Computed values

HSE06 on r²SCAN geometries predicts that an O atom (bonded to 3 In and 1 Zn; 2.71 Å from the defect) at interstitial H (charge -1; as H on metal; nearest metals In at 1.9 Å, In at 2.0 Å, In at 2.2 Å, Zn at 2.9 Å and Ga at 3.2 Å) in amorphous In-Ga-Zn oxide (In:Ga:Zn = 2:2:1) (remark: such values missed their lab check; a learned potential made the glass; usually not the lowest form at this charge) has a quadrupole coupling C_Q of ¹⁷O of -2.62 MHz.
DD-RSH-CAM predicts that Fe on Al's site in zinc-blende AlAs in F-43m (remark: this method missed its lab check) has a highest stable charge of 0.00 e and a lowest stable charge of -1 e.
transition-state theory on r²SCAN+rVV10 gives tricarbonyl(trimethylenemethane)ruthenium adsorbed on a full inhibitor layer of acetic acid (bound by AcOH + OH* → C2H3O2* + H2O; 3.8 per nm²) on non-crystalline RuO2 skin on Ru(0001) carrying 3.8 OH groups per nm² (native oxide of ruthenium, modelled) (1.57 nm² cell) (remark: not checked against measurements; one patch of a glass that a learned potential made; with estimated vibrations) a Arrhenius activation energy of molecular desorption (250 °C) of 0.76 eV, a log10 of the prefactor of molecular desorption in s⁻¹ (250 °C) of 17.6, a log10 of the rate constant of molecular desorption in s⁻¹ (150 °C) of 8.5, a log10 of the rate constant of molecular desorption in s⁻¹ (250 °C) of 10.3 and a log10 of the rate constant of molecular desorption in s⁻¹ (350 °C) of 11.4.
r²SCAN ΔSCF gives indium zinc oxide (amorphous, 1 In per 3 Zn) (defect-free, quenched sample 3) (remark: such values missed their lab check; a learned potential made the glass) a change in the mean binding-energy difference O 1s less In 3d (relative to crystalline In2O3) of 0.03 eV and a change in the mean binding-energy difference O 1s less Zn 2p (relative to crystalline ZnO) of -0.46 eV.
RPBE//rev-vdW-DF2 predicts that cyclo[CH2CH2CH2CH2CH] adsorbed on Rh(211) (remark: the same calculation in rev-vdW-DF2 missed its lab check) has a formation energy (against CH4(g) and H2(g)) of 4.71 eV.
r²SCAN+rVV10 with PBEsol's Born charges and ε∞ gives Ba-doped rutile TiO2 with 1 Ba replacing Ti and 2 interstitial H per 16 formula units (lowest arrangement found, stress-free, space group P1, the ideal rutile cell's axes a ≤ b, single domain at 0 K and fixed strain) (remark: this method missed its lab check; the rutile cell is partly reconstructed; the rutile cell can't hold a distortion that may lower it; the cell is polar, so this may be a frozen ferroelectric's response; undoped rutile TiO2 comes out much too soft) a mean static permittivity of 105, a static permittivity along a of 103, a static permittivity along b of 100 and a static permittivity along c of 112.
HISS gives a gold substitutional on indium in zinc-blende indium phosphide in F-43m, no. 216 (net spin 2 μB at charge 0 and 1 μB at charge -1) (remark: the spin is unsure; such values missed their lab check) an emission width at 0 K (electron capture at charge 0) of 0.12 eV and an emission width at 0 K (hole capture at charge -1) of 0.12 eV.
r²SCAN with half a core hole predicts that an O atom (neighbours Ga at 1.89 Å (which has 4 O), Zn at 2.04 Å (4 O), In at 2.19 Å (5 O), In at 2.36 Å (6 O)) in InGaZnO4 (amorphous) (defect-free, quenched sample 1, 1 eV broadening, energy scale calibrated to ZnO's measured peak) (remark: not checked against measurements; a learned potential made the glass) has a peak cross-section of the O K-edge absorption (1st of 4 peaks) of 1.06 Mb, a peak cross-section of the O K-edge absorption (2nd of 4 peaks) of 1.16 Mb, a peak cross-section of the O K-edge absorption (3rd of 4 peaks) of 1.15 Mb and a peak cross-section of the O K-edge absorption (4th of 4 peaks) of 0.41 Mb.
harmonic transition-state theory on r²SCAN+rVV10//rev-vdW-DF2 predicts that the splitting of adsorbed H2 into 2 adsorbed hydrogen atoms on the silicon-terminated (112) face of tetragonal MoSi2 already carrying 9.7 hydrogen atoms per square nanometer (1.24 nm² cell) (remark: the same calculation in rev-vdW-DF2 missed its lab check on clean surfaces' barriers; the surface itself rearranges; the barrier may be too high, as the path starts above the reactants' lowest state; the layer rearranges into a higher form than its reference, and a lower one may exist; DFT didn't follow the whole path) has a log10 of the backward rate constant in s⁻¹ (300 °C, per site at unit coverages) of 0.8.
r²SCAN+rVV10 gives a C atom (bonded to 3 H and C; one of 12 alike) of gaseous tetrakis(tert-butoxo)tin (Sn(OtBu)4) (isolated molecule) a bond length C-H of 1.09 Å and a bond length C-C of 1.52 Å.
a collision-limit estimate on ωB97M-V//PBE0-D3(BJ) gives the gas-phase reaction Sr(NEtMe)2 → Sr(NEtMe) + NEtMe (remark: not checked against measurements) a log10 of an upper bound on the high-pressure rate constant in s⁻¹ (200 °C) of -9.0, a log10 of an upper bound on the high-pressure rate constant in s⁻¹ (300 °C) of -3.9 and a log10 of an upper bound on the high-pressure rate constant in s⁻¹ (400 °C) of -0.4.
HSE06 on r²SCAN geometries gives an O atom (bonded to 4 Zn; 3.03 Å from the defect) at interstitial H (charge -1; as H on metal; nearest metals Ga at 1.6 Å, Ga at 2.4 Å, Zn at 2.4 Å, Zn at 2.9 Å and In at 3.2 Å) in amorphous indium gallium zinc oxide with an atomic ratio of In:Ga:Zn = 5:1:6 (remark: such values missed their lab check; a learned potential made the glass; usually not the lowest form at this charge) a quadrupole coupling C_Q of ¹⁷O of 4.89 MHz.
TASK gives oxygen vacancy near the a-HfO2/a-InGaZn4O7 interface (2.9 Å into the amorphous InGaZn4O7 from interface 2, at a site bonded to 1 Ga + 3 Zn) (remark: one site in one model; one charge is only metastable; the glass itself may hold the carrier; a lower structure may be missing; the same calculation in HSE06 missed its lab check) a transition level above valence band of amorphous InGaZn4O7 (+2/+1) of 2.49 eV and a transition level above valence band of amorphous InGaZn4O7 (+2/0) of 2.30 eV.
PBEsol ΔSCF on r²SCAN+rVV10 geometries predicts that a surface Ni atom (bonded to 4 Si, and to Cl and W of the adsorbate; 0.3 Å above the adsorbate-free surface's top heavy atom) beside intact adsorbed WOCl4 on NiSi(010) (clean surface, Pnma indexing, b = shortest axis) (coverage 0.89 per nm²) (remark: its lab check passed, but had no case like this; the thin slab distorts; the surface is metastable, as it has a lower form; its calibration, in a metal, may not carry over; at best metastable, as a reacted form is lower) has a core-level Ni 2p3/2 binding energy (from the Fermi level, calibrated to one measured line) of 852.97 eV.
r²SCAN+rVV10 gives wurtzite GaN with B on 25% of the cation sites (stress-free, one quasi-random Ga36B12N48 cell) (remark: this method missed its lab check) an optical permittivity perpendicular to c of 5.30 and an optical permittivity along c of 5.54.
r²SCAN+rVV10 gives initially bare wurtzite ZnO(10-10), after replacing 3.0 O per nm² by 2 F each (1.34 nm² cell) a mean Bader charge before the modification (surface Zn bonded to 1 F of the added atoms) of 1.27 e, a mean Bader charge after the modification (surface Zn bonded to 1 F of the added atoms) of 1.32 e, a mean length of the intact back bonds to O before the modification (surface Zn bonded to 1 F of the added atoms) of 1.946 Å and a mean length of the intact back bonds to O after the modification (surface Zn bonded to 1 F of the added atoms) of 1.948 Å.